Calculated properties

Mg5SrSb4 (space group P-3m1), carriers: electrons by a calculation of masses (PBEsol's bands fitted to HSE06's, without spin-orbit coupling) → least vertical distance from the electrons' band to the next, near its edge, in HSE06 0.41 eV
YGeSbO6 (space group P312), carriers: electrons by a calculation of masses (PBEsol's bands fitted to HSE06's, without spin-orbit coupling) → least vertical distance from the electrons' band to the next, near its edge, in HSE06 2.71 eV